Simulation summary

HSE06 run on La2NiMnO6 (Fm-3m) finished: maximum absolute site-projected moment within Mn spheres = 2.70 Bohr magnetons, maximum absolute site-projected moment within Ni spheres = 1.64 Bohr magnetons [experimental value: La2NiMnO6 (double perovskite): ordered moment 3 μB (ceramic, for Mn, neutron diffraction), ordered moment 1.9 μB (ceramic, for Ni, neutron diffraction)]